crystal, case, functional, remark, result
a Ga vacancy near the interface of HfO2 on GaN(0001), "4.2 Å into the GaN from interface 2, the N face, (000-1), of GaN against HfO2, at a site bonded to 4 N", r²SCAN, one site in one model; the same calculation in HSE06 missed its lab check, thermodynamic charge-state transition energy (-1/-2) from the valence band top of GaN 1.13 eV; thermodynamic charge-state transition energy (-2/-3) from the valence band top of GaN 1.54 eV
a Ga vacancy near the interface of SiO2 on GaN(1-100), "6.2 Å into the GaN from interface 2, at a site bonded to 4 N", r²SCAN, one site in one model; the defect moves or rebonds away from this site; the same calculation in HSE06 missed its lab check, thermodynamic charge-state transition energy (+3/+2) from the valence band top of GaN 0.05 eV; thermodynamic charge-state transition energy (+2/0) from the valence band top of GaN 0.08 eV
Ga vacancy near the interface between Al₂SiO₅ and GaN(0001), "at a depth of 3.5 Å in GaN, measured from interface 1 between its Ga face (0001) and Al₂SiO₅", TASK, one site in one model; a metastable level in HSE06; the same calculation in HSE06 missed its lab check, thermodynamic charge-state transition energy (0/-1) from the valence band top of GaN 0.98 eV; thermodynamic charge-state transition energy (-1/-2) from the valence band top of GaN 1.36 eV
two-Si-backed N dangling-bond trap near Si₃N₄ on polar-face GaN, "4.6 Å deep in a-Si₃N₄ on N-face GaN (0001̄), interface 2", r²SCAN, one site in one model; the glass itself may hold the carrier; the same calculation in HSE06 missed its lab check, thermodynamic charge-state transition energy (0/-1) from the valence band top of GaN 0.82 eV
"V_Ga close to the coherent Al₀.₂₅Ga₀.₇₅N/GaN(0001) heterointerface, Al₀.₂₅Ga₀.₇₅N strained to GaN", "1.0 Å deep in Al₀.₂₅Ga₀.₇₅N, from interface 2 (N-polar (0001̄) GaN against Al₀.₂₅Ga₀.₇₅N), 4-fold N coordinated", r²SCAN, one site in one model; the defect moves or rebonds away from this site; not converged with the cell's size; the same calculation in HSE06 missed its lab check, thermodynamic charge-state transition energy (+3/0) from the valence band top of GaN 0.02 eV
interstitial O atom near the interface of Al₂O₃ with GaN(0001), "2.9 Å into amorphous Al₂O₃ from interface 2 (N face, (0001̄), of GaN against Al₂O₃), bonded to 2 Al + 1 O at charge 0 and to 4 Al at charge -2", HISS, one site in one model; a metastable level in HSE06; its depth differs with its charge; the same calculation in HSE06 missed its lab check, thermodynamic charge-state transition energy (0/-1) from the valence band top of GaN 1.65 eV; thermodynamic charge-state transition energy (-1/-2) from the valence band top of GaN 1.10 eV
"V_Ga close to the coherent Al₀.₅Ga₀.₅N/GaN(0001) heterointerface, Al₀.₅Ga₀.₅N strained to GaN", "1.0 Å into the GaN from interface 1 (Ga-face (0001) GaN against Al₀.₅Ga₀.₅N), site bonded to 4 N", TASK, one site in one model; the same calculation in HSE06 missed its lab check, thermodynamic charge-state transition energy (0/-1) from the valence band top of GaN 0.85 eV; thermodynamic charge-state transition energy (-1/-2) from the valence band top of GaN 1.31 eV; thermodynamic charge-state transition energy (-2/-3) from the valence band top of GaN 1.73 eV